Calculated properties

BEEF-vdW on rev-vdW-DF2 geometries gives an ordered monolayer of the amine C8H19N (R-NH2 → RNH2*, R = octyl) on bare hexagonal La2O3(0001) (2.99 molecules per nm², 2 per cell) (remark: not checked against measurements) an energy of reaction per attached molecule starting from the unfunctionalised substrate and the gas (negative if downhill) of -1.01 eV.
LAK on r2SCAN geometries gives an O atom (bonded to 3 In; to 3 In and 1 Zn without the defect; 2.62 Å from the defect) at an O vacancy (charge 0; the missing O was bonded to 4 In; nearest metals In at 1.4 Å, In at 2.0 Å, In at 2.4 Å, In at 2.8 Å and Zn at 3.7 Å) in amorphous In-Zn oxide (In:Zn = 2:1) (remark: such values missed their lab check; a learned potential made the glass) an oxygen-17 quadrupolar coupling C_Q of 4.15 MHz.
LAK on r2SCAN geometries predicts that an O atom (bonded to 1 In, 1 Ga and 1 Zn; 3.06 Å from the defect) at an O vacancy with one H 2.1 Å away (charge -1; as H on metal; the missing O was bonded to 3 In; the metals nearest to the vacant site are In at 1.8 Å, In at 2.1 Å, In at 2.5 Å, In at 3.7 Å and In at 3.7 Å) in amorphous In-Ga-Zn oxide (In:Ga:Zn = 3:1:2) (remark: such values missed their lab check; a learned potential made the glass; the structure isn't a minimum in HSE06; it may ionize in a larger cell; metals trap two of the electrons, and in HSE06 such forms are almost never as stable as charge +1) has an oxygen-17 quadrupolar coupling C_Q of -4.29 MHz.
r2SCAN+rVV10 predicts that the reaction Si-O + NH3 → Si-NH2 + H-O of one molecule with one Si-O bond in Hf2Si2O5N2 with an amorphous structure (representative site, bond length 1.65 Å, first shell of attacked Si: 2 O + 2 N, first shell of leaving O: 1 Si + 2 Hf at 85° and 133° to the bond) (remark: barely checked against measurements; a learned potential made the glass; other bonds change too; probably about 0.2 eV too low, to judge by coupled cluster on molecules; the search is unsure in glasses with a metal; the highest of 2 saddles; includes the molecule's move from another atom, where it may react more easily; a higher saddle may lie on the way) has an E_TS − E(lowest state of the molecule beside the bond) of 2.04 eV.
r2SCAN+rVV10 gives Hf0.5Zr0.5O2:(Sc,Mo) in the polar Pca2₁ phase, on 12.5% and 6.25% of cation sites respectively (fully relaxed at zero stress, one Hf13Zr13Sc4Mo2O64 special quasirandom structure, uniform switching path that exchanges the polar and spacer layers) (remark: not checked against measurements) an energy of the switched state relative to the initial state, with the dopant sites unchanged of 0.4 meV per formula unit and a ½ΔP on switching, c-axis component of 48.3 μC/cm2.
ωB97M-V//ωB97X-D3(BJ) gives the gas-phase reaction Ru(C2H5)Cp(CO)2 + Si(OH)(OSiH3)3 → Ru(C2H5)(OH)(CO)2 + Si(OSiH3)3(cyclo[CHCHCHCHCH]) (second reactant: a molecular model of a lone silanol; surface modeled: silica) (remark: not checked against measurements; another of the model's groups binds in the highest saddle, which may lie too low) a H(TS) − ΣH(isolated starting reactants) at 298 K for step 1 of 2 on the singlet path of 157.0 kJ mol⁻¹.
transition-state theory on HSE06-D3(BJ)//r2SCAN+rVV10 gives the etch step (*Si)2(*SiH)Ge(OH) + H2O(g) + H2O(g) → (*Si)2Ge(OH)2 + *SiH2 + H2O(g) (H2O breaking the Ge-Si dimer bond, with a second H2O as the proton's relay) on Si0.5Ge0.5(100)-(2×1), with one H on each dimer atom (at the Ge that starts bonded to O at 1.81, Si at 2.40, Si at 2.41 and Si at 2.46 Å, whose 2.46 Å bond breaks, 1.22 nm² cell) (remark: r2SCAN+rVV10 missed its lab check on barriers; a lower path may exist; one random arrangement of the alloy; the saddle may be that of another motion) a log10 of the elementary-step rate constant in s⁻¹ from the adsorbed state at T = 25 °C of -13.4, a log10 of the elementary-step rate constant in s⁻¹ from the adsorbed state at T = 250 °C of -2.4 and a log10 of the elementary-step rate constant in s⁻¹ from the adsorbed state at T = 600 °C of 3.3.
HSE gives Zn on Al's site next to interstitial H in alpha-Al2O3 in R-3c (net spin 2 μB at charge +2 and 1 μB at charge +1) (remark: it has rearranged away from the named sites) a mass-weighted displacement ΔQ between charge states +2 and +1 of 6.54 amu^½ Å and a largest single-atom relaxation between charge states +2 and +1 of 0.77 angstrom.